CsTlO2 (P6_3/mmc), temperature: 300 / hybrid DFT (HSE06) / lattice thermal conductivity along the most conductive direction at room temperature from the Boltzmann transport equation with HSE06 2.74 W m⁻¹ K⁻¹ / directionally averaged lattice thermal conductivity κ_L of the isotopically pure crystal at room temperature from the HSE06 phonon BTE 2.42 W m⁻¹ K⁻¹ / HSE06-BTE ratio of four-phonon to total scattering for heat-conducting modes at room temperature 9.0 % / phonon mean free path at 50% cumulative lattice thermal conductivity at room temperature (BTE, HSE06) 5.5 nm / aa component of the lattice thermal conductivity tensor at room temperature (phonon Boltzmann equation, DFT-HSE06) 2.74 W m⁻¹ K⁻¹ / bb component of the lattice thermal conductivity tensor at room temperature (BTE with HSE06 force constants) 2.74 W m⁻¹ K⁻¹
beta-AgAlO2 / hybrid DFT (HSE06) / lattice thermal conductivity along the most conductive direction at room temperature from the Boltzmann transport equation with HSE06 2.20 W m⁻¹ K⁻¹
TmSc(BO3)2 (R-3), temperature: 300 / hybrid DFT (HSE06) / lattice thermal conductivity along the most conductive direction at room temperature from the Boltzmann transport equation with HSE06 9.67 W m⁻¹ K⁻¹ / directionally averaged lattice thermal conductivity κ_L of the isotopically pure crystal at room temperature from the HSE06 phonon BTE 9.27 W m⁻¹ K⁻¹ / HSE06-BTE ratio of four-phonon to total scattering for heat-conducting modes at room temperature 4.3 % / phonon mean free path at 50% cumulative lattice thermal conductivity at room temperature (BTE, HSE06) 62.2 nm / aa component of the lattice thermal conductivity tensor at room temperature (phonon Boltzmann equation, DFT-HSE06) 9.67 W m⁻¹ K⁻¹ / bb component of the lattice thermal conductivity tensor at room temperature (BTE with HSE06 force constants) 9.67 W m⁻¹ K⁻¹
MgCd2ZnSe4 (I-4), temperature: 300 / hybrid DFT (HSE06) / lattice thermal conductivity along the most conductive direction at room temperature from the Boltzmann transport equation with HSE06 6.27 W m⁻¹ K⁻¹ / directionally averaged lattice thermal conductivity κ_L of the isotopically pure crystal at room temperature from the HSE06 phonon BTE 6.21 W m⁻¹ K⁻¹ / HSE06-BTE ratio of four-phonon to total scattering for heat-conducting modes at room temperature 16.0 % / phonon mean free path at 50% cumulative lattice thermal conductivity at room temperature (BTE, HSE06) 152.7 nm / aa component of the lattice thermal conductivity tensor at room temperature (phonon Boltzmann equation, DFT-HSE06) 6.27 W m⁻¹ K⁻¹ / bb component of the lattice thermal conductivity tensor at room temperature (BTE with HSE06 force constants) 6.27 W m⁻¹ K⁻¹
α-AgGaO2 / hybrid DFT (HSE06) / lattice thermal conductivity along the most conductive direction at room temperature from the Boltzmann transport equation with HSE06 28.43 W m⁻¹ K⁻¹
Zn4OSe3 (P-43m) / hybrid DFT (HSE06) / lattice thermal conductivity along the most conductive direction at room temperature from the Boltzmann transport equation with HSE06 8.07 W m⁻¹ K⁻¹
Zr2MoO6 (P-1), temperature: 300 / hybrid DFT (HSE06) (remark: without scattering by spins) / lattice thermal conductivity along the most conductive direction at room temperature from the Boltzmann transport equation with HSE06 21.82 W m⁻¹ K⁻¹ / directionally averaged lattice thermal conductivity κ_L of the isotopically pure crystal at room temperature from the HSE06 phonon BTE 16.93 W m⁻¹ K⁻¹ / aa component of the lattice thermal conductivity tensor at room temperature (phonon Boltzmann equation, DFT-HSE06) 21.82 W m⁻¹ K⁻¹ / bb component of the lattice thermal conductivity tensor at room temperature (BTE with HSE06 force constants) 12.48 W m⁻¹ K⁻¹ / phonon thermal conductivity along c at room temperature from Boltzmann transport calculations with the HSE06 hybrid functional 16.29 W m⁻¹ K⁻¹
Ca6TiO8 (Fm-3m) / hybrid DFT (HSE06) / lattice thermal conductivity along the most conductive direction at room temperature from the Boltzmann transport equation with HSE06 7.55 W m⁻¹ K⁻¹
LiAlSi (F-43m) / hybrid DFT (HSE06) / lattice thermal conductivity along the most conductive direction at room temperature from the Boltzmann transport equation with HSE06 19.84 W m⁻¹ K⁻¹
Zn2NiSeO6 (R3), temperature: 300, grain: 20 / hybrid DFT (HSE06) (remark: without scattering by spins) / lattice thermal conductivity along the most conductive direction at room temperature from the Boltzmann transport equation with HSE06 5.61 W m⁻¹ K⁻¹ / directionally averaged lattice thermal conductivity κ_L of the isotopically pure crystal at room temperature from the HSE06 phonon BTE 4.97 W m⁻¹ K⁻¹ / aa component of the lattice thermal conductivity tensor at room temperature (phonon Boltzmann equation, DFT-HSE06) 5.61 W m⁻¹ K⁻¹ / bb component of the lattice thermal conductivity tensor at room temperature (BTE with HSE06 force constants) 5.61 W m⁻¹ K⁻¹ / phonon thermal conductivity along c at room temperature from Boltzmann transport calculations with the HSE06 hybrid functional 3.54 W m⁻¹ K⁻¹
LaYO2(O2) (Cm) / hybrid DFT (HSE06) / lattice thermal conductivity along the most conductive direction at room temperature from the Boltzmann transport equation with HSE06 8.25 W m⁻¹ K⁻¹
Be2PbSiAs4 (I-4), temperature: 300 / hybrid DFT (HSE06) / lattice thermal conductivity along the most conductive direction at room temperature from the Boltzmann transport equation with HSE06 27.01 W m⁻¹ K⁻¹ / directionally averaged lattice thermal conductivity κ_L of the isotopically pure crystal at room temperature from the HSE06 phonon BTE 25.34 W m⁻¹ K⁻¹ / HSE06-BTE ratio of four-phonon to total scattering for heat-conducting modes at room temperature 6.4 % / phonon mean free path at 50% cumulative lattice thermal conductivity at room temperature (BTE, HSE06) 428.6 nm / aa component of the lattice thermal conductivity tensor at room temperature (phonon Boltzmann equation, DFT-HSE06) 27.01 W m⁻¹ K⁻¹ / bb component of the lattice thermal conductivity tensor at room temperature (BTE with HSE06 force constants) 27.01 W m⁻¹ K⁻¹
CuBe2GaSe4 (I-4), temperature: 300 / hybrid DFT (HSE06) / lattice thermal conductivity along the most conductive direction at room temperature from the Boltzmann transport equation with HSE06 14.37 W m⁻¹ K⁻¹ / directionally averaged lattice thermal conductivity κ_L of the isotopically pure crystal at room temperature from the HSE06 phonon BTE 14.72 W m⁻¹ K⁻¹ / four-phonon contribution to the total scattering rate of heat-carrying phonons at room temperature (HSE06) 8.8 % / phonon mean free path at 50% cumulative lattice thermal conductivity at room temperature (BTE, HSE06) 263.9 nm / aa component of the lattice thermal conductivity tensor at room temperature (phonon Boltzmann equation, DFT-HSE06) 14.37 W m⁻¹ K⁻¹ / bb component of the lattice thermal conductivity tensor at room temperature (BTE with HSE06 force constants) 14.37 W m⁻¹ K⁻¹
Zn2PN3 (Cmc21), temperature: 300 / hybrid DFT (HSE06) / lattice thermal conductivity along the most conductive direction at room temperature from the Boltzmann transport equation with HSE06 32.44 W m⁻¹ K⁻¹ / directionally averaged lattice thermal conductivity κ_L of the isotopically pure crystal at room temperature from the HSE06 phonon BTE 30.70 W m⁻¹ K⁻¹ / HSE06-BTE ratio of four-phonon to total scattering for heat-conducting modes at room temperature 4.8 % / phonon mean free path at 50% cumulative lattice thermal conductivity at room temperature (BTE, HSE06) 310.3 nm / aa component of the lattice thermal conductivity tensor at room temperature (phonon Boltzmann equation, DFT-HSE06) 29.17 W m⁻¹ K⁻¹ / bb component of the lattice thermal conductivity tensor at room temperature (BTE with HSE06 force constants) 26.46 W m⁻¹ K⁻¹
LaPrS3 (Pnma), temperature: 300 / hybrid DFT (HSE06) / lattice thermal conductivity along the most conductive direction at room temperature from the Boltzmann transport equation with HSE06 3.67 W m⁻¹ K⁻¹ / directionally averaged lattice thermal conductivity κ_L of the isotopically pure crystal at room temperature from the HSE06 phonon BTE 2.59 W m⁻¹ K⁻¹ / HSE06-BTE ratio of four-phonon to total scattering for heat-conducting modes at room temperature 4.6 % / phonon mean free path at 50% cumulative lattice thermal conductivity at room temperature (BTE, HSE06) 22.6 nm / aa component of the lattice thermal conductivity tensor at room temperature (phonon Boltzmann equation, DFT-HSE06) 2.33 W m⁻¹ K⁻¹ / bb component of the lattice thermal conductivity tensor at room temperature (BTE with HSE06 force constants) 3.67 W m⁻¹ K⁻¹
BaSr3Ti4O12 (I4mm) / hybrid DFT (HSE06) / lattice thermal conductivity along the most conductive direction at room temperature from the Boltzmann transport equation with HSE06 4.68 W m⁻¹ K⁻¹